First-principles data

At the DFT (LDA) level, MgHgTe<sub>2</sub> (Pmn2<sub>1</sub>) shows a heat of formation of -0.47 eV atom⁻¹.